Computed values

## NbWAlCu (space group Pmm2, orthorhombic), on the lattice of NbWIrCu
LDA results
density of states within about 0.2 eV of the Fermi level: 0.700 states/eV per atom
mean Fermi velocity: 3.010 10⁵ m/s